Task: estimate the G0W0 with the Bethe-Salpeter equation (from r2SCAN) result for Mg$_{3}$BN$_{3}$ [P6$_{3}$/mmc, no. 194].
Answer: calculated optical energy gap from BSE on top of G0W0 3.01 eV, lowest direct excitonic transition energy from G₀W₀ and the Bethe–Salpeter equation 3.01 eV and calculated E$_{b}$ of the optical-gap exciton 0.28 eV